{"compound": "Zn substituting for Ga at the 180° domain wall on (213̄0) in wurtzite GaN", "system": "an IDB* with a kink every 2½ cells, whose step moves those kinks, charge -1, one defect per 87 Å² of wall", "method": "r²SCAN+rVV10", "shortest Zn bond length at the most stable site at the domain wall [Å]": 1.98, "Bader charge of Zn at its most stable site at the domain wall [e]": 1.11, "smallest Zn bond length, lower-energy domain [Å]": 2.01, "net Bader charge of Zn in the lower-energy domain [e]": 1.12}